amorphous In-Ga-Zn oxide (In:Ga:Zn = 4:2:3), O atom (bonded to 3 In and 1 Zn at 2.03 to 2.31 Å), defect-free, quenched sample 2 by LAK on r2SCAN geometries (remark: such values missed their lab check; a learned potential made the glass) -> quadrupole coupling C_Q of ¹⁷O -2.21 MHz